At the r2SCAN on r2SCAN+rVV10 geometries level, the reaction Si-C + NH3 → Si-NH2 + H-C of one molecule with one Si-C bond in a-SiOCN containing 11 at.% H (Si40O40N18C10H14 cell) (at one 1.98 Å bond picked for a low transition state and for a low product, with the attacked Si bonded to 2 O, 1 N and 1 C, and the leaving C to 2 H and 2 Si at angles of 97°, 109° and 140° to the bond) (remark: the same calculation in r2SCAN+rVV10 missed its lab check on reaction energies; the glass is a bond-switching model) shows a reaction energy (from the free gas and the empty glass, negative if favourable) of -2.35 eV. At the CCSD(T)//ωB97X-D3(BJ) level, the gas-phase dissociative electron attachment e⁻ + AlCl2(NMe2) → AlCl(NMe2)⁻ + Cl (remark: not checked against measurements) shows a thermochemical threshold energy at 0 K of 3.33 eV. According to PBEsol (partly with r2SCAN force constants) + T-matrix and Boltzmann transport, a Ge-for-Si substitution (GeSi) in beta-Si3N4 (charge state -2, off-site Ge (interstitial–vacancy-like), free-carrier scattering neglected, defect concentration 1×10²⁰ cm⁻³) (remark: the same calculation in r2SCAN missed its lab check on dopants that give free carriers; this method makes the pure crystal's conductivity far too high) has a mean phonon-defect scattering rate from the mass change alone (2 THz) of 0.46 ns⁻¹, a mean phonon-defect scattering rate from the mass change alone (3 THz) of 3.4 ns⁻¹, a mean phonon-defect scattering rate from the mass change alone (4 THz) of 10 ns⁻¹, a mean phonon-defect scattering rate from the mass change alone (6 THz) of 87 ns⁻¹, a mean phonon-defect scattering rate from the mass change alone (8 THz) of 63 ns⁻¹ and a mean phonon-defect scattering rate from the mass change alone (12 THz) of 48 ns⁻¹. According to a mean-field microkinetic model on RPBE//rev-vdW-DF2 (worse than guessing on published processes), thermally activated ALD of TiSi on the (210) plane of TiSi terminated by silicon (cell edges a > c > b), dosing TiI4 and then Si3H8 (doses: 10 Pa for 2 s then 100 Pa for 10 s, with 5 s purges) (remark: this model missed its lab check; some by-products' volatility is assumed; no growth of TiSi; that may be false, as this functional puts deposition too far uphill) has a net Si growth per cycle (100 °C) of 0.00 atoms/nm², a net Ti growth per cycle (100 °C) of 0.00 atoms/nm², a net Si growth per cycle (200 °C) of 0.00 atoms/nm², a net Ti growth per cycle (200 °C) of 0.00 atoms/nm², a net Si growth per cycle (300 °C) of 0.00 atoms/nm² and a net Ti growth per cycle (300 °C) of 0.00 atoms/nm². According to ωB97M-V//ωB97X-D3(BJ), the breakup of the free negative ion CHBr3⁻ into CBr3⁻ and H fragments (remark: not checked against measurements) has a dissociation energy at 0 K of 2.74 eV. According to r²SCAN, ordered C-for-Si substitution (1 per 16 Si sites) in Si (space group Fd-3m) (Si15C (F-43m), uncharged cell, stretched in the [111] direction with all other strains free to relax) has a true tensile stress (at 1% tensile strain) of 2.00 GPa, a true tensile stress (at 2.5% tensile strain) of 4.90 GPa, a true tensile stress (at 5% tensile strain) of 9.33 GPa, a true tensile stress (at 7.5% tensile strain) of 13.1 GPa, a true tensile stress (at 8.8% tensile strain) of 14.3 GPa and a true tensile stress (at 10% tensile strain) of 15.0 GPa. At the B2GP-PLYP-D3(BJ)//ωB97X-D3(BJ) level, gaseous SnCl2(NH3) (name: amminedichlorotin) (remark: not checked against measurements) shows a vertical ionization energy of 9.23 eV, an adiabatic ionization energy of 8.79 eV, an adiabatic electron affinity (the anion is in loosely held pieces) of 0.92 eV and an anion vertical detachment energy (the anion is in loosely held pieces) of 1.93 eV. According to optB88-vdW//rev-vdW-DF2, Si/Ti-terminated Ti5Si3(0001) with adsorbed CH3Cl (remark: the same calculation in rev-vdW-DF2 missed its lab check; the program warned about an electronic state; some starts fell apart, so it may be short-lived) has an adsorption energy (negative if bound) of -0.79 eV and a formation energy (against CH4(g), HCl(g) and H2(g)) of 0.03 eV. According to PBEsol ΔSCF on r2SCAN+rVV10 geometries, an O atom (bonded to C, and to Al of the surface; one of 2 alike) of intact adsorbed Mo(CO)6 on pristine NiAl(110) (coverage 1.08 × 10¹⁴ cm⁻²) (remark: its lab check passed, but had no case like this; at best metastable, as a reacted form is lower) has a core-level O 1s binding energy (from the Fermi level, calibrated to one measured line) of 531.77 eV. At the RPBE level, Cl in place of Al at the RuAl(110) / TiN(111) (Ti-terminated) coincidence interface (area per solute 1.64 nm², supercell with 13:21 surface cells, rotation angle 11.3°, in-plane strains in TiN of 1.7% and -1.2%) (remark: the same calculation in r2SCAN missed its lab check; an idealized interface, with no sites tried inside the TiN; a lower, rearranged form isn't counted; the conductor would break within itself first) shows a Rice-Wang change in the work of separation per solute atom (negative if embrittling) (solute on the RuAl fracture surface) of -2.21 eV. According to LAK with a full core hole on r2SCAN geometries, an O atom (neighbours Ga at 1.88 Å (which has 5 O), Zn at 1.95 Å (5 O), In at 2.06 Å (5 O)) in non-crystalline In–Ga–Zn oxide with [In]:[Ga]:[Zn] = 2:1:1 (pristine, quenched model 2, 1 eV broadening, energies calibrated against the measured ZnO peak) (remark: such values missed their lab check; a learned potential made the glass) has an onset of the O K-edge absorption (where the cross-section reaches 0.25 Mb) of 531.15 eV, a centroid of the O K-edge absorption (over 528 to 548 eV) of 538.67 eV, a peak energy of the O K-edge absorption (1st of 3 peaks) of 533.9 eV, a peak energy of the O K-edge absorption (2nd of 3 peaks) of 537.5 eV and a peak energy of the O K-edge absorption (3rd of 3 peaks) of 541.6 eV. At the HSE06-D3(BJ)//r2SCAN+rVV10 level, the reaction Li(CH3CN)* + F* → Li vacancy + LiF(CH3CN)(g) at a top Li atom (originally bonded to 5 F) on LiF(100) (1.18 nm^2 surface supercell) (remark: not checked against measurements) shows a desorption energy of the etch product of 3.76 eV. At the transition-state theory on HSE06-D3(BJ)//r2SCAN+rVV10 level, the reaction O-[C4H12NSi]* + Zr(NMe2)4 → O-Zr(NMe2)3* + [C4H12NSi]NMe2 (Zr(NMe2)4 = tetrakis(dimethylamido)zirconium) at a full inhibitor layer of bis(dimethylamino)dimethylsilane (bound by SiMe2(NMe2)2 + H* → SiC4H12N* + C2H7N; 2.1 per nm²), less one molecule per cell, on a-SiO2 (4.1 OH/nm²) (1.45 nm² supercell, gas pressure 10 Pa) (remark: not checked against measurements; one patch of a glass that a learned potential made; the reference layer relaxed to a lower form; the slab has a lower form; with estimated vibrations) shows a log10 of the net rate per site in s⁻¹, ignoring competing reactions (150 °C) of -14.7, a log10 of the net rate per site in s⁻¹, ignoring competing reactions (250 °C) of -12.9 and a log10 of the net rate per site in s⁻¹, ignoring competing reactions (350 °C) of -11.6. At the r2SCAN+rVV10 level, the reaction O-H* + Ta(NMe2)5 → O-Ta(NMe2)4* + HNMe2 (first ligand exchange) on hydroxylated alpha-Al2O3 (0001) surface with 15.3 bridging OH groups per square nanometre (periodic surface cell, 1.37 nm²) (remark: this method missed its lab check on barriers; includes a rearrangement after desorption) shows an overall barrier (largest rise from any state to a later one, desorption included) of 1.28 eV. At the HSE level, the O–B complex (ON–BAl) in wurtzite AlN (ground-state configuration in each charge state) (remark: not checked against measurements) shows a transition level above valence band (+1/0) of 4.74 eV, a pressure coefficient of the transition level's height above the valence band (+1/0) of 10 meV/GPa and a pressure coefficient of the transition level's depth below the conduction band (+1/0) of 34 meV/GPa. According to RPBE//r2SCAN+rVV10, the reaction Si2H6(g) → SiH3* + SiH3* (dissociative adsorption; SiH3 goes to the Si atom and SiH3 to the Ge atom) at two neighbouring rebonded atoms at a step's foot (bare Si and bare Ge) on otherwise H-saturated Si(001)(2×1) containing rebonded SB steps (periodic surface cell, 4.73 nm²) (remark: not checked against measurements) has an adsorption energy before reaction (negative if bound) of -0.02 eV and a reaction energy (from the separated reactants to the product) of -1.84 eV. At the HISS level, Mg on Si's site in 4H-SiC (space group P63mc) (on the quasi-cubic site of Si, net spin 1 μB at charge -1 and 0 μB at charge -2) shows a mass-weighted displacement ΔQ between the charge states (-1/-2) of 0.85 amu^½ Å and a largest displacement of an atom between the charge states (-1/-2) of 0.08 Å. According to a mean-field microkinetic model on optB88-vdW//rev-vdW-DF2 (worse than guessing on published processes), thermal ALD of Ru on Ru(0001) using RuOF4 and SiH(CH3)3 (doses: 10 Pa for 2 s then 100 Pa for 10 s, with 5 s purges) (remark: this model missed its lab check; some by-products' volatility is assumed; no growth of Ru, with solid SiO2 favoured; that may be false, as this functional puts deposition too far uphill) has a net Ru growth per cycle (300 °C) of 0.00 atoms/nm². According to r²SCAN, an O vacancy in amorphous Ga-Zn oxide (Ga:Zn = 1:1) (mean over O sites bonded to 3 Ga + 1 Zn) (remark: a learned potential made the glass; not checked against measurements) has an energy relative to the average O site (charge +2) of -0.17 eV. According to r2SCAN+rVV10, wurtzite-structure AlN containing 8.33 at.% calcium and 8.33 at.% zirconium relative to total cations ((0001) film, 0% epitaxial strain, one Al40Ca4Zr4N48 SQS supercell) (remark: this method missed its lab check) has an optical permittivity perpendicular to c of 4.68 and an optical permittivity along c of 4.90. According to r2SCAN-D4//PBE0-D3(BJ), the gas-phase reaction TeMe2 + NH3 → TeMe(NH2) + CH4 (remark: not checked against measurements; the barrier from the reactants' complex may be much higher) has an activation enthalpy at 298 K (one step, from separated reactants) of 250.7 kJ/mol. According to B2GP-PLYP-D3(BJ)//ωB97X-D3(BJ), the gas-phase ion-pair formation e⁻ + SiH2(NEt2)2 → SiH(NEt2)2⁺ + H⁻ + e⁻ (remark: not checked against measurements) has a thermochemical threshold energy at 0 K of 8.44 eV. At the LAK on r2SCAN geometries level, a Ga atom (bonded to 5 O at 1.90 to 2.23 Å) in indium gallium oxide (amorphous, 2 In per 1 Ga) (defect-free, melt-quenched sample 2) (remark: such values missed their lab check; a learned potential made the glass) shows a quadrupole coupling C_Q of ⁷¹Ga of 9.6 MHz. According to ωB97M-V/SMD//B3LYP-D4, the Si–H bond-breaking reaction of SiGe with HF in aqueous media (cluster model: SiH(GeH3)2–H) (3 additional explicit H₂O, etchant at 1 mol L⁻¹, associative reaction path) (remark: this method missed its lab check) has a Gibbs energy barrier at 25 °C (largest rise from the reactants or any minimum reached first) of 86.8 kJ/mol, a log10 of the Eyring rate per bond in s⁻¹ (25 °C, 1 mol/L of etchant) of -2.4 and a log10 of the second-order Eyring rate constant per bond in L mol⁻¹ s⁻¹ (25 °C, dilute limit) of -2.4. According to rev-vdW-DF2//r2SCAN+rVV10, an inhibitor layer of N,N-dimethylaniline (bound by PhNMe2 → C8H10N* + ½ H2) on W(110) (clean surface) (simulation cell cross-section 1.48 nm²) (remark: r2SCAN+rVV10 missed its lab check on layers' densities and losses; its electronic state is in doubt) has a reaction energy per added molecule (from 2 to 2.7 per nm²) of 1.24 eV. According to r2SCAN+rVV10//rev-vdW-DF2, CN* on tetragonal MoSi2(110) (Mo/Si termination) (remark: the same calculation in rev-vdW-DF2 missed its lab check) has a formation energy (against CH4(g), NH3(g) and H2(g)) of 2.46 eV. At the GGA-PBEsol level, randomly distributed Si_Ta substitutional defects in Ta2N (space group P-3m1) (6.1 defects per 100 lattice sites, i.e. 9% of the Ta sublattice) (remark: many defects may have changed form on relaxing; a cell changed shape, which a film might not allow) shows a typical distance from Si to the nearest Si of 3.52 Å, a typical distance from Si to the nearest N of 2.51 Å, a typical distance from Si to the nearest Ta of 2.58 Å, a typical distance from N to the nearest N of 2.98 Å, a typical distance from N to the nearest Ta of 2.13 Å and a typical distance from Ta to the nearest Ta of 2.93 Å. At the PBEsol (partly with r2SCAN force constants) + T-matrix and Boltzmann transport level, Pt on Mg's site in MgO (space group Fm-3m) (charge +2, no free-carrier scattering, 1e20 defects/cm³) (remark: the same calculation in r2SCAN missed its lab check on dopants that give free carriers; the defect's scattering is probably a little low) shows a lattice thermal conductivity at 300 K (with only the defect's force-constant change) of 47.4 W/(m K). According to r2SCAN+rVV10, a short-circuited Pt(001)/BaTiO3(001)/Pt(001) capacitor with a tetragonal P4mm film (17 cation planes thick, ending in BaO, at -3% biaxial strain, fcc Pt strained to fit the film, single domain) (remark: not checked against measurements) has a lower principal strain of the electrode to fit the film (positive if tensile) of -2.3 % and a higher principal strain of the electrode to fit the film (positive if tensile) of -2.3 %. At the r2SCAN with HSE06 band edges level, interstitial Ta in zinc-blende GaAs (space group F-43m) (remark: a lower state may be missing) shows a highest stable charge of 2 e and a lowest stable charge of 0.00 e. According to HSE06 (relaxed in HSE06), H interstitial in amorphous In-Zn-O (In:Zn = 5:1) (S1 (174-atom structural model)) (remark: a learned potential made the glass; the activation energy is too high, to judge by measurements) has a long-range migration barrier from the deepest site (charge +1) of 1.16 eV. According to r2SCAN+rVV10, wz-GaN with a cation-site La concentration of 41.7% (stress-free, Ga28La20N48 SQS supercell, one configuration) (remark: this method missed its lab check) has an optical permittivity perpendicular to c of 7.13 and an optical permittivity along c of 7.03.